GeSSe (P3m1) was studied in PBE+D3(BJ), where its frequency of the lowest Γ-point optical mode (negative values denote imaginary frequencies) equals 140.2 cm^-1. Within PET-OMat-S (machine-learned potential), rock-salt SnTe (Fm-3m) (+2.25% biaxial strain in the (0001) plane, other dimensions held) is found to have a frequency of the lowest Γ-point optical mode (negative values denote imaginary frequencies) of 37.84 cm^-1. Within PET-MAD-S 1.6 (machine-learned potential), HfZr2Ta2N5 (R-3m) is found to have a frequency of the lowest Γ-point optical mode (negative values denote imaginary frequencies) of 78.06 cm^-1. Within PET-OMat-S (machine-learned potential), Na3As (P63/mmc) is found to have a frequency of the lowest Γ-point optical mode (negative values denote imaginary frequencies) of 56.56 cm^-1. Within CHGNet 0.3.0 (machine-learned potential), CuAu-I ordered In0.5Ga0.5As (+1.6% biaxial strain in the (001) plane) is found to have a frequency of the lowest Γ-point optical mode (negative values denote imaginary frequencies) of 48.96 cm^-1. LaYO3 (P3m1) (at 5 GPa) was studied in DFT-PBEsol, where its frequency of the lowest Γ-point optical mode (negative values denote imaginary frequencies) equals 127.2 cm^-1 and its one-third of the trace of the high-frequency dielectric tensor equals 4.765. Within CHGNet 0.3.0 (machine-learned potential), PbFe2TiO6 (R3) is found to have a frequency of the lowest Γ-point optical mode (negative values denote imaginary frequencies) of 78.20 cm^-1. Within GFN1-xTB (tight binding), a two-dimensional crystal of WSSe (-2% biaxial strain in its plane) is found to have a frequency of the lowest Γ-point optical mode (negative values denote imaginary frequencies) of 216.1 cm^-1. Within DFT-PBE, tetragonal BaTiO3 (P4mm) (-0.75% biaxial strain in the (001) plane) (remark: doubtful) is found to have a frequency of the lowest Γ-point optical mode (negative values denote imaginary frequencies) of -54.21 cm^-1. ordered Ga0.75Al0.25N (P3m1) (+1% uniaxial strain along [0001]) was studied in DFT-PBE, where its frequency of the lowest Γ-point optical mode (negative values denote imaginary frequencies) equals 107.9 cm^-1, its one-third of the trace of the high-frequency dielectric tensor equals 5.579, its mean long-wavelength refractive index equals 2.362 and its linear birefringence (e-ray index minus o-ray index) equals 0.047. Within PET-MAD-S 1.6 (machine-learned potential), TaWAl6 (P4/mmm) is found to have a frequency of the lowest Γ-point optical mode (negative values denote imaginary frequencies) of 100.1 cm^-1. VHf2NbO8 (Cmm2) was studied in PET-OMat-S (machine-learned potential), where its frequency of the lowest Γ-point optical mode (negative values denote imaginary frequencies) equals 63.03 cm^-1. Within DFT-PBE, AgCuAl2 (P2/m) (+2.4% biaxial strain in the (001) plane) is found to have a frequency of the lowest Γ-point optical mode (negative values denote imaginary frequencies) of 92.79 cm^-1. Within PET-OMat-S+D3(BJ) (machine-learned potential), Sr3SbCl3 (Pm-3m) is found to have a frequency of the lowest Γ-point optical mode (negative values denote imaginary frequencies) of 45.30 cm^-1. chalcopyrite AgGaSe2 (I-42d) (-1.2% biaxial strain in the (001) plane) was studied in DFT-PBEsol, where its frequency of the lowest Γ-point optical mode (negative values denote imaginary frequencies) equals 24.51 cm^-1. Rb3VSe4 (I-42m) was studied in PET-OMat-S (machine-learned potential), where its frequency of the lowest Γ-point optical mode (negative values denote imaginary frequencies) equals -26.47 cm^-1. Within DFT (LDA), matlockite (PbFCl) (P4/nmm) (-1.5% biaxial strain in the (001) plane) is found to have a frequency of the lowest Γ-point optical mode (negative values denote imaginary frequencies) of 57.82 cm^-1. Within MACE-MPA-0+D3(BJ) (machine-learned potential), Ga3AlAs4 (P3m1) (+0.75% uniaxial strain along [0001]) is found to have a frequency of the lowest Γ-point optical mode (negative values denote imaginary frequencies) of 50.18 cm^-1. rhombohedral Sb (R-3m) (+2% biaxial strain in the (0001) plane) was studied in DFT-PBE, where its frequency of the lowest Γ-point optical mode (negative values denote imaginary frequencies) equals 89.89 cm^-1. Au2Co7Sn3 (P3m1) was studied in PET-OMat-S (machine-learned potential), where its frequency of the lowest Γ-point optical mode (negative values denote imaginary frequencies) equals 38.29 cm^-1. Within PET-MAD-S 1.6 (machine-learned potential), InY3Al2N6 (P3m1) is found to have a frequency of the lowest Γ-point optical mode (negative values denote imaginary frequencies) of 52.19 cm^-1. ordered AlP0.75As0.25 (Cm) was studied in DFT-PBE, where its frequency of the lowest Γ-point optical mode (negative values denote imaginary frequencies) equals 91.41 cm^-1, its one-third of the trace of the high-frequency dielectric tensor equals 8.469 and its mean long-wavelength refractive index equals 2.910. Within GFN1-xTB (tight binding), Al6P5As (Cm) is found to have a frequency of the lowest Γ-point optical mode (negative values denote imaginary frequencies) of 26.02 cm^-1. Within PET-MAD-S 1.6 (machine-learned potential), CuInS2 (P3m1) (on the lattice of CuInSe2) is found to have a frequency of the lowest Γ-point optical mode (negative values denote imaginary frequencies) of 42.84 cm^-1.